Simulation summary

compound	symmetry	functional	remark	formation enthalpy [eV/atom]
BeCdSn2P4	I-4	PET-OMAD-S (machine-learned potential)	-	-0.14
Mn2Co3Al	Cmmm	HSE06	doubtful	-0.20
NbRu2	P-6m2	HSE06	-	0.05
NaCuHgSnSe4	I-4	PBEsol	-	-0.39
MgRhPtAu	Pmmm	PET-MAD-S 1.6 (machine-learned potential)	-	-0.41
CaBi2S3O	Cm	PBEsol	-	-1.08
Zr4AlC2P	P-6m2	HSE06	-	-1.02
Nb3Mo5	P-4m2	PET-OMAD-S (machine-learned potential)	-	-0.08